Calculated properties

vdW-DF2 gives a (010) slab of Pt5AgZn6 [#65] (6.0 Å film) a density of states N(E) averaged over approximately EF ± 0.2 eV of 0.332 states/eV per atom.
HSE12 predicts that neutral titanium on the cobalt site in Ti7Co3 [#186] (40-atom cell) has a density of states N(E) averaged over approximately EF ± 0.4 eV of 0.613 states/eV per atom.